RPBE//rev-vdW-DF2 gives cyclo[CH(CH2CH3)CH2CH2CH2CH2]* + * → cyclo[C(CH2CH3)CH2CH2CH2CH2]* + H* over Rh(100) (remark: not checked against measurements) a reaction energy for separately adsorbed reactants and products of 0.49 eV.
rev-vdW-DF2//r²SCAN+rVV10 gives the reaction GeH3* + H* → GeH2* + H2(g) (elimination from an adsorbed fragment; the group's H leaves with the other site's H) at two bonded surface atoms (Ge-GeH3 and Ge-H) on otherwise H-passivated Ge(110) surface (A = 1.36 nm² per surface cell) (remark: not checked against measurements) a ΔE_rxn (separated products, best site found) of 1.31 eV.
r²SCAN+rVV10//rev-vdW-DF2 gives the reaction cyclo[CH(SiI)CHCHCHCH]* → (Cp)* + SiI* on Si-terminated ZrSi2(021) (axes c < a < b) (remark: not checked against measurements) a reaction energy for separately adsorbed reactants and products of -0.55 eV.
HSE06-D3(BJ)//r²SCAN+rVV10 gives the ligand transfer F* + CH3COCl → Cl* + CH3COF, which hands Cl to a top Ga atom (originally bonded to 3 F and 2 O) on fluorinated β-Ga2O3 (010) surface with an F coverage of 11.6 nm⁻² (surface area of 1.37 nm² per cell) (remark: not checked against measurements; the ligand ends on another atom; the surface is metastable, as it has a lower form) a reaction energy from the separated reactants to the separated products of -0.61 eV.
HSE06-D3(BJ)//r²SCAN+rVV10 gives the etch step (*N)SiF3 + HCl(g) + NH3(g) → *NH + NH3(g) + SiClF3(g) (HCl breaking the last Si-N back bond, with NH3 as the proton's relay; once the site has reacted with 2 HF) on (0001) face of beta-Si3N4 carrying 6.0 NH2 and 6.0 NH groups per square nanometer (simulation cell of 1.50 nm²) (remark: not checked against measurements) a reaction energy from separated reactants to separated products of -0.13 eV, a reaction energy from separated reactants to adsorbed products of -1.52 eV and a ΔE for desorbing both volatile reaction products of 1.39 eV.
rev-vdW-DF2 predicts that the reaction CH2CNH* → CH2CN* + H* on Al/Ru-terminated RuAl(110) (remark: not checked against measurements) has a reaction energy for separately adsorbed reactants and products of -0.04 eV.
optB88-vdW//rev-vdW-DF2 gives the reaction AlH(CH3)Cl* → AlHCl* + CH3* on Al/Cu-terminated η2-CuAl(001) (axes b < c < a) (remark: this method puts whole depositions too far uphill) a reaction energy for separately adsorbed reactants and products of 0.12 eV.
optB88-vdW//rev-vdW-DF2 gives the reaction CH2CHCH2* + O* → CH2CHCH* + OH* on Ir(100) (remark: not checked against measurements) a reaction energy for separately adsorbed reactants and products of -0.27 eV.
r²SCAN+rVV10//rev-vdW-DF2 gives the reaction Al(CH3O)I2* → AlI2* + CH3O* on Al-terminated D023-ZrAl3(110) (remark: this method puts whole depositions too far uphill) a reaction energy for separately adsorbed reactants and products of 0.27 eV.
r²SCAN+rVV10//rev-vdW-DF2 gives CH3CH2OH* → CH3CH2O* + H* on Mo(110) precovered with 8.9 Cl/nm² (in-plane cell area 1.12 nm²) (remark: not checked against measurements; the layer rearranges into a higher form than its reference, and a lower one may exist) a reaction energy for separately adsorbed reactants and products of -0.86 eV.
RPBE//rev-vdW-DF2 predicts that the reaction Si3H8* → SiH3SiH2* + SiH3* on Si-terminated IrSi(011) (axes b < a < c) precovered with 5.1 F per nm² (in-plane cell area 1.57 nm²) (remark: not checked against measurements; an adsorbed state may be short-lived; it may split as it lands; a bond is so stretched that an adsorbate may be little more than its pieces) has a reaction energy for separately adsorbed reactants and products of -2.12 eV.
r²SCAN+rVV10//rev-vdW-DF2 predicts that the reaction Hf(CH3)2Cp2* + H* → Hf(CH3)Cp2* + CH4* on Hf/N-terminated HfN(100) (remark: this method puts whole depositions too far uphill; an adsorbed state has a lower form, perhaps behind a barrier) has a reaction energy for separately adsorbed reactants and products of -0.59 eV.
r²SCAN on r²SCAN+rVV10 geometries predicts that the reaction Si-N + HCl → Si-Cl + H-N of one molecule with one Si-N bond in Hf2Si2O5N2 in non-crystalline form (lowest value found among bonds of this type) (remark: the same calculation in r2SCAN+rVV10 missed its lab check on reaction energies; a learned potential made the glass; the search is unsure in glasses with a metal) has an energy of reaction from the separated gas molecule and glass, negative when energetically favored of -0.83 eV.
rev-vdW-DF2 on r²SCAN+rVV10 geometries gives the reaction Si-OH + HBr → Si-Br + H2O of one molecule with one Si-OH bond in SiO2 glass with six Si atoms per OH group (represented by Si36O75H6) (single site chosen for a low-energy product: bond length 1.62 Å, Si under attack bound to 4 O, departing O bound to 1 H and 1 Si with a bond angle of 118°) (remark: the same calculation in r2SCAN+rVV10 missed its lab check on reaction energies; the glass is a bond-switching model) a reaction energy E_rxn (w.r.t. the isolated molecule and bare glass, by-product outgassed, negative if downhill) of 0.12 eV.
rev-vdW-DF2 gives *CHNH2 → *NH2 + *CH on the Al-terminated (100) facet of NiAl (remark: not checked against measurements) a reaction energy for separately adsorbed reactants and products of -1.38 eV.
r²SCAN+rVV10 gives the ligand transfer F* + BCl3 → Cl* + BFCl2, which hands Cl to a top Al atom (originally bonded to 2 O and 2 F; already with 2 Cl in place of as many F) on fluorine-passivated α-Al2O3(0001) with 10.2 fluorine atoms per nm² (surface area of 1.37 nm² per cell) (remark: not checked against measurements; the ligand ends on another atom; the starting surface has a lower form) a reaction energy from the separated reactants to the separated products of -0.41 eV.
r²SCAN+rVV10 gives the reaction OMe* + H* → MeOH (ligand's removal by adsorbed hydrogen; following MeOH → OMe* + H*) on clean Co(0001) (A = 0.84 nm² per surface cell) (remark: not checked against measurements) a ΔE_rxn (separated products) of 1.67 eV, a reaction energy ΔE before by-product desorption, products adsorbed of 0.97 eV and a product desorption energy of 0.69 eV.
HSE06-D3(BJ)//r²SCAN+rVV10 gives the ligand transfer O* + NbCl5 → O-NbCl4* + Cl*, which hands Cl to a top Sn atom (originally bonded to 5 O) on clean rutile SnO2(110) surface (surface area of 1.29 nm² per cell) (remark: not checked against measurements; sensitive to the slab's thickness) a ΔE_rxn (separated reactants → product) of -3.30 eV.
r²SCAN+rVV10//rev-vdW-DF2 predicts that SiH3CH3(ads) → SiH2CH3(ads) + H(ads) on Me-amd-precovered (1.9 nm⁻²) Ni/Si-terminated NiSi(111) (1.54 nm² cell, Me-amd: N,N'-dimethylacetamidinate) (remark: not checked against measurements; the layer rearranges into a higher form than its reference, and a lower one may exist; the search may have missed a lower arrangement of the layer) has a reaction energy for separately adsorbed reactants and products of -1.06 eV.
r²SCAN+rVV10//rev-vdW-DF2 predicts that the reaction Ti(NH3)CpCl* → Ti(NH3)(Cp)* + Cl* on N/Ti-terminated TiN(100) (remark: this method puts whole depositions too far uphill) has a reaction energy for separately adsorbed reactants and products of 0.88 eV.
HSE06-D3(BJ)//r²SCAN+rVV10 predicts that the reaction O-GaEt2* + O3 → O-GaEt(OOOEt)* (oxidant's insertion; following O-H* + GaEt3 → O-GaEt2* + C2H6; the grafted Ga is bonded to one O and one OH of the surface) on α-cristobalite SiO2(101) terminated by 4.9 non-geminal single silanol groups per nm² (A = 1.63 nm² per surface cell) (remark: not checked against measurements) has a reaction energy ΔE, separated reactants → product of -3.21 eV and a reaction energy ΔE, separated reactants → product, at the most favorable site found of -3.39 eV.
r²SCAN+rVV10//rev-vdW-DF2 predicts that bond scission in adsorbed SiF2N(CH3)2 yielding SiFN(CH3)2* + F* on the Si/Ti-terminated (131) plane of the C54 polymorph of TiSi2 (Miller indices for a < b < c) (remark: not checked against measurements) has a reaction energy for separately adsorbed reactants and products of -0.37 eV.
HSE06-D3(BJ)//r²SCAN+rVV10 with a CCSD(T) cluster correction gives the reaction O-H* + O-Sn(NMe2)3* → (O)2Sn(NMe2)2* + HNMe2 (later ligand exchange; following O-H* + Sn(NMe2)4 → O-Sn(NMe2)3* + HNMe2; the grafted Sn is bonded to one O of the surface) on Si(100)-2×1 saturated with coadsorbed OH and H (one pair per dimer, all OH on one side of the row) (in-plane supercell area of 1.18 nm²) (remark: not checked against measurements; may be largely strain) a reaction energy to the separated products of 0.27 eV, a reaction energy to the bound products, pre-desorption of -0.27 eV and a gaseous product desorption energy of 0.53 eV.
optB88-vdW//rev-vdW-DF2 gives the reaction Al(iPr-amd)(C2H5)2* → Al(iPr-amd)(C2H5)* + C2H5* on Al/Cu-terminated θ-CuAl2(101) (iPr-amd: N,N'-diisopropylacetamidinate) (remark: this method puts whole depositions too far uphill) a reaction energy for separately adsorbed reactants and products of -0.46 eV.